Calculated properties

crystal	symmetry	system	method	theoretical electronic band gap [eV]	measured
TaScSr2O6	P4/mmm, No. 123	in the Ba2ScTaO6 lattice	HSE06 hybrid DFT	4.6	-
rock-salt indium mononitride	-	+1.5% axial strain in the [110] direction	HSE06 hybrid DFT	0.9	unstrained InN (P63mc): band gap 0.7 eV (300 K, direct)
AlInSb2	P-4m2, No. 115	-	HSE06 hybrid DFT	1.2	-
ZnHg2CdTe2S2	Amm2, No. 38	-	HISS	0.9	-
CaCuF6	R-3	-1.6% biaxial strain in the (0001) plane	r2SCAN meta-GGA	0.0	-
CrTiN	P4/nmm, No. 129	-	HSE06 hybrid DFT	0.0	-
ZnPbSSe	P63mc, No. 186	-	HSE06 hybrid DFT	1.2	-
SrNbNO2	I4cm	-	HSE06 hybrid DFT	2.8	SrNbNO2 (phase not stated): band gap 1.8 eV
Ru2Co3	C2/m	-	HSE06 hybrid DFT	0.0	-
BeZn3S4	P-4m2	-	DFT (PBEsol)	2.6	-
AlScYN3	P3m1, No. 156	+0.8% axial strain in the [1-100] direction	mBJ	1.3	-
In5As2Sb3	Imm2, No. 44	-	HISS	0.5	InAs0.4Sb0.6 (alloy, F-43m): optical gap 0.1 eV (298 K, approximate composition of gap minimum; may be raised by Moss-Burstein shift, optical absorption)
GaIn4MgO8	R3m, No. 160	-	HSE06 hybrid DFT	0.0	-
Hf3TaC4	Pm-3m, No. 221	-	HSE06 hybrid DFT	0.0	-
CoTi4Si	I422, No. 97	-	BLYP	0.0	-
Cd3HgS3Se	R3m, No. 160	-	DFT (PBEsol)	0.2	-
In3IrAu2	P4/mmm	on the lattice of Mg3IrAu2	HSE06 hybrid DFT	0.0	-
TiSi3C4	Amm2	+2% biaxial strain in the (001) plane	WC	1.3	-
Al2TeSe4	I4/m, No. 87	-	HSE06 hybrid DFT	2.1	-
CuRb4KO2Se	P4/mmm, No. 123	-	HSE06 hybrid DFT	2.2	-
Zr2N	P42/mnm, No. 136	in the Ti2N lattice	MN15-L	0.0	-
Al2InScO6	P-3m1, No. 164	-	LAK	4.0	-
Zn2TiSnO6	R3	on the lattice of Zn2HfSnO6	r²SCAN+rVV10	3.0	-
Zn3Cd2S2Se3	Imm2, No. 44	(001)-plane biaxial strain: +0.5%	DFT (PBEsol)	0.9	-